Calculated properties

At the TM level, Sn4PbSiN2 in P2/m shows a formation energy per atom of 0.30 eV per atom. According to r2SCAN, Ba3Ga4Ge2 in C2/m has a formation energy per atom of -0.64 eV per atom. According to PBEsol, Co5Ni3Mn2 in Amm2 has a formation energy per atom of 0.04 eV per atom. According to PET-MAD-S 1.6 (machine-learned potential), Ag2HgSiS2Se2 in C2 has a formation energy per atom of -0.38 eV per atom. According to r2SCAN, Lu5Cu4Al in P4/mmm has a formation energy per atom of -0.32 eV per atom. At the r2SCAN level, GdScCu4 in P21/m (remark: doubtful: it includes the strain energy of another functional's geometry) shows a formation energy per atom of -0.19 eV per atom. At the LDA level, Pd2Ge2TeSe in P21 (remark: doubtful: it includes the strain energy of another functional's geometry) shows a formation energy per atom of -0.34 eV per atom. According to HSE06, Hf3Zr3PtCu in R3 has a formation energy per atom of -0.23 eV per atom. At the MACE-MPA-0 (machine-learned potential) level, CaBiTe2Br in C2/m shows a formation energy per atom of -1.05 eV per atom. At the LDA level, AlNbO4 in Cmcm (remark: doubtful: it includes the strain energy of another functional's geometry) shows a formation energy per atom of -3.08 eV per atom. At the r2SCAN+rVV10 level, Co4IrNiAl6 in P4mm (remark: doubtful) shows a formation energy per atom of -0.64 eV per atom. According to PBEsol, CdHfF6 in P3 has a formation energy per atom of -3.08 eV per atom. According to TM, PtTa2S2Se4 in P3m1 (remark: doubtful: it includes the strain energy of another functional's geometry) has a formation energy per atom of -0.50 eV per atom. According to MACE-MPA-0 (machine-learned potential), Sr2Ge3Se8 in C2/m (remark: doubtful: it relaxed to a cell whose proportions differ from the given one's by over 8%) has a formation energy per atom of -0.62 eV per atom. At the PBEsol level, ZnWO4 in C2 shows a formation energy per atom of -1.86 eV per atom. As measured, ZnWO4 (P2/c) has a formation enthalpy of -293 kcal/mol (298 K). At the LDA level, PdSe2Br6 in P-1 (remark: doubtful: it includes the strain energy of another functional's geometry) shows a formation energy per atom of -0.46 eV per atom. At the PBEsol level, YLuPt2In4 in Amm2 shows a formation energy per atom of -0.76 eV per atom. At the r2SCAN level, Sr2CuZn2Sb3 in P63/mmc shows a formation energy per atom of -0.69 eV per atom. At the r2SCAN level, Ga4NP2As in Cm shows a formation energy per atom of -0.39 eV per atom. At the HSE06 level, MgAg2SnTe4 in Aem2 shows a formation energy per atom of -0.43 eV per atom. At the r2SCAN level, HfZr2PtAu2Al3 in Amm2 shows a formation energy per atom of -0.89 eV per atom. According to MS-PBEl, V6MoRu in P4/mmm (remark: doubtful: it includes the strain energy of another functional's geometry) has a formation energy per atom of -0.22 eV per atom. According to PBEsol, Ta2Co2AlAs in Ama2 has a formation energy per atom of -0.48 eV per atom. At the HSE06 level, Hf4CO in Pmm2 (remark: doubtful: it includes the strain energy of another functional's geometry) shows a formation energy per atom of -1.23 eV per atom. According to SevenNet-l3i5 (machine-learned potential), CaIn2Sb in P4/mmm has a formation energy per atom of -0.44 eV per atom. According to LDA, K2PtC6N6 in P-31m (remark: doubtful: it includes the strain energy of another functional's geometry) has a formation energy per atom of 0.05 eV per atom. At the PBEsol+D3(BJ) level, Al2In4SbPAs4 in Cm (remark: doubtful: it includes the strain energy of another functional's geometry) shows a formation energy per atom of -0.17 eV per atom. At the LDA level, Cd5OSe4 in I-4m2 shows a formation energy per atom of -0.63 eV per atom. At the r2SCAN+SOC level, LaPtGeSi in Cmcm (remark: doubtful: it includes the strain energy of another functional's geometry) shows a formation energy per atom of -1.10 eV per atom. At the vdW-DF-C09 level, VMn3Te8 in R-3m (remark: doubtful: it includes the strain energy of another functional's geometry) shows a formation energy per atom of -0.15 eV per atom. According to RPA@r2SCAN, V4SnC2Se in P-6m2 has a formation energy per atom of -0.52 eV per atom. According to r2SCAN, SnSO3 in P21/m has a formation energy per atom of -1.30 eV per atom.